Calculated properties

Calculations on N2 Sn1 Sr1 (space group I$\bar{4}$2d, No. 122) with HSE06 yield an E$_{form}$ of -0.32 eV/atom.
Calculations on Ge1 La4 Ru4 Si3 (space group I4mm, No. 107) with PET-OMAD-S (machine-learned potential) yield an E$_{form}$ of -0.82 eV/atom.
With r2SCAN, we obtain for Al3 Ni1 Ta2 (space group P6$_{3}$/mmc, No. 194) an E$_{form}$ of -0.53 eV/atom.
Calculations on F6 Hg1 Rb2 Zn1 (space group Fm$\bar{3}$m, No. 225) with BEEF-vdW yield an E$_{form}$ of -2.38 eV/atom.